| Compound | Space group | Theory | Result |
|---|---|---|---|
| cubic FeRuScTi | #216 | LDA | computed band gap 0.0 eV |
| orthorhombic Ga₂InP₂Sb | #44 | HSE | lattice constant a 4.090 Å; lattice constant b 4.127 Å; lattice constant c 17.59 Å; density 4.898 g/cm³; mean distance to the nearest neighbour 2.473 Å; mean distance from In to its 4 nearest neighbours 2.648 Å |